Computed values

FeRaLiF6(11-20) surface [P312, #149] (8.0 Å slab) was studied in r2SCAN+rVV10 (remark: doubtful: it includes the strain energy of another functional's geometry), where its γ_surf equals 0.66 J/m2. Within HISS+SOC, HfLa2CaO6(010) surface [P21/c, #14] (6.0 Å slab) (remark: doubtful: it includes the strain energy of another functional's geometry) is found to have a γ_surf of 1.14 J/m2. Within PET-MAD-S 1.6 (machine-learned potential), Al2In3P5(010) surface [C2/m, #12] (3.7 Å slab) is found to have a γ_surf of 0.53 J/m2. Within PET-OMat-S (machine-learned potential), the (0001) surface of Ni3AuSb8 [R-3] (7.3 Å film) is found to have a γ_surf of 0.89 J/m2. Within r2SCAN, MoTa(010) surface [C2/m, #12] (4.5 Å slab) is found to have a γ_surf of 2.92 J/m2. Within r2SCAN, the (100) surface of Zr2PtGe2 [P4/mbm] (9.8 Å film) is found to have a γ_surf of 1.65 J/m2. The (100) surface of Au2Cu2SnSb [I4mm] (4.2 Å film) was studied in r2SCAN, where its γ_surf equals 0.69 J/m2. HgCu2SiSSe3(010) surface [Cm, #8] (12.0 Å slab) was studied in HSE06, where its γ_surf equals 0.38 J/m2.